At the PBEsol level, SrAg₂Al₃ (P6/mmm, #191) (in the SrPd₂Al₃ lattice) shows a D(E) averaged from about 0.2 eV below to about 0.2 eV above EF of 0.287 states/eV per atom.
According to PBEsol, CaScSb (P4/nmm, #129) has a formation energy of -0.9 eV atom⁻¹.
According to r2SCANh, Mg₂Mn₂SeTe₃ (P-4m2, #115) (in the Mg₂Zn₂SeTe₃ lattice) has a net magnetization of 1.2 μ_B/atom.
According to PBEsol, Na2Pt2P2SO7 (Cm) has a mean electronic dielectric constant ε∞ of 3.583 and a polarization-averaged long-wavelength refractive index of 1.893.
According to HSE06, InGaPSb (P3m1, #156) has a volume of 27 Å^3/atom.
According to HSE06, PbSi₃CGe₃ (Pmm2, #25) (remark: doubtful) has a theoretical E_gap of 0.5 eV.
At the PBEsol level, YSi (P21/m) shows a volume of 21 Å^3/atom.
At the LAK level, InAl₅ (P4/mmm, #123) shows a volume of 18 Å^3/atom.
As measured, unstrained Au2Al (phase not stated) has a band gap of 0 eV (metallic, no gap). At the r²SCAN level, MoSi2-type Au₂Al (I4/mmm, #139) ((001)-plane biaxial strain: +0.5%) shows a theoretical E_gap of 0.0 eV.
At the PBEsol level, Ti₄N₃ (Cmmm, #65) ([010] axis strained by -2.25%, remaining dimensions unchanged) shows a theoretical E_gap of 0.0 eV.
At the HSE06+D3(BJ) level, SnPtS₄ (P-3m1, #164) (P = 1 GPa) shows a theoretical minimum direct band gap of 2.205 eV.
At the HSEsol level, 3R-NbS₂ (ε_biax = +1% in the (0001) plane, all other strains zero) shows a D(E) averaged from about 0.2 eV below to about 0.2 eV above EF of 0.772 states/eV per atom and an avg. Fermi velocity vF of 2.656 10⁵ m/s.
According to PBEsol, LiScAuAl (F-43m) has a formation energy of -0.7 eV atom⁻¹.
According to r2SCAN+D3(BJ), TlGaSSe (R3m, #160) has a lowest zone-center optical phonon frequency (negative if imaginary) of 19.45 cm-1.
At the evGW0@r2SCAN level, Al₈P₃As₄Sb (Pm, #6) shows a theoretical minimum direct band gap of 1.632 eV.
According to r²SCAN, Mo₂C (P-3m1, #164) has a D(E) averaged from about 0.2 eV below to about 0.2 eV above EF of 0.479 states/eV per atom and an avg. Fermi velocity vF of 6.343 10⁵ m/s.